{"formula": "the transition state of the gas-phase protolysis GeCl4 + CH3C(O)OH → GeCl3OC(CH3)(O) + HCl", "case": "singlet path", "xc": "ωB97X-D3(BJ)", "length of the forming H–Cl bond [angstrom]": 1.51, "Mayer bond order (MBO) of the H–Cl bond being formed": 0.58}
{"formula": "initial complex formed between Ta(CH3O)2Cl3 and CH3OH in the gas phase before protolytic cleavage to Ta(CH3O)3Cl2 and HCl", "case": "singlet", "xc": "ωB97X-D3(BJ)", "H–Cl distance (bond formed in the reaction) [angstrom]": 2.40, "H–Cl Mayer BO (bond made in the reaction)": 0.04}